Crystal	Space group	System	Functional	Remark	Result
an interstitial O2 molecule in amorphous In-Ga oxide (In:Ga = 1:2)	-	at a site beside a void where it rests at charge 0 as a triplet O2 molecule, with O bonded to no metal, and O bonded to no metal, Fermi level at the conduction band minimum, against O2 gas	HSE06	a learned potential made the glass; not checked against measurements, and a related check on crystals missed; without dispersion; one site in one model; includes a lasting rearrangement of the glass	energy of formation for charge state -1 0.70 eV; energy of formation for charge state -2 0.09 eV
zinc-blende GaAs	F-43m	P on Ga's site, charge +2, no free-carrier scattering, 1e20 defects/cm³	r²SCAN + T-matrix and Boltzmann transport	this method missed its lab check on dopants that give free carriers	avg. phonon-defect scattering rate (ΔM only, f = 0.5 THz) 0.0033 ns⁻¹; avg. phonon-defect scattering rate (ΔM only, f = 1 THz) 0.061 ns⁻¹; avg. phonon-defect scattering rate (ΔM only, f = 1.5 THz) 0.41 ns⁻¹; avg. phonon-defect scattering rate (ΔM only, f = 2 THz) 2.6 ns⁻¹; avg. phonon-defect scattering rate (ΔM only, f = 3 THz) 18 ns⁻¹; avg. phonon-defect scattering rate (ΔM only, f = 4 THz) 3.4 ns⁻¹
Ru(0001) surface with a 1/4 ML p(2×2) oxygen adlayer in hcp hollow sites	-	S atom (in C6H5S; bonded to C, and to 2 Ru of the surface) of reacted PhSH (split into C6H5S (on O and Ru) and H (on Ru)), adsorbed at an areal density of 0.99/nm²	r²SCAN ΔSCF on r²SCAN+rVV10 geometries	its lab check passed, but had no case like this; other products may be lower	S 2p3/2 core-level binding energy relative to EF (calibrated against one experimental peak) 162.15 eV
gas-phase reaction Al(MeCp)3 → Al(MeCp)2 + MeCp	-	-	PBE0-D3(BJ)	not checked against measurements	BDE_298 257.0 kJ mol⁻¹; molar reaction entropy Δ_rS_m at 298 K and 1 bar 210 J/(mol K)